Computed values

Compound	Symmetry	System	Functional	Calculated min. direct gap [eV]
C3S8	P-1	under an applied pressure of 3 GPa	r2SCAN+D3(BJ)	1.613